Compound; Symmetry; Case; Theory; Remark; Result; observed
Al2GaB5N8; P3m1; -; r2SCAN+D3(BJ)-ATM; -; calculated energy band gap 0.00 eV; -
iron tin silicide (Fe5Sn2Si); Cmmm; +3% uniaxial strain along [010], other dimensions held; PBEsol; not the ground state; "D(E) averaged from about 0.4 eV below to about 0.4 eV above EF 1.073 states/eV per atom; near-EF spin polarization 9.89 %; highest spin magnetic moment among all atomic sites 2.566 μ_B; strain-induced change in total energy 7.987 meV atom⁻¹; tension-positive uniaxial stress 6.533 GPa"; -
GeSi4; I41/amd; -; PBEsol; -; mean atomic volume 20.5 A^3/atom; -
ruthenium boride (RuB); P-6m2; +1.6% uniaxial strain along [11-20], other dimensions held; HSE06; -; calculated energy band gap 0.00 eV; -
Pd2Co8Ni intermetallic; C2/m; -; PBEsol; -; formation energy from the elements 0.05 eV per atom; -
In2Se; Pn-3m; -; r2SCAN; -; "volumetric mass density 3.322 g/cm^3; avg. NN distance rNN 2.926 Å; length of lattice vector a 6.757 Å; average of the 2 shortest interatomic distances from the In site 2.926 Å"; In2Se (phase not stated): density = 6.17 g/cm³
manganese cobalt germanide (MnCoGe); I4mm; -; LDA; -; magnetic moment 0.78 Bohr magnetons per atom; MnCoGe (TiNiSi type, Pnma): saturation moment per atom = 1.38 μB
Ta3AsS6; P21/m; -; rev-vdW-DF2; -; first-shell ⟨d⟩ at the Ta site 2.515 Å; -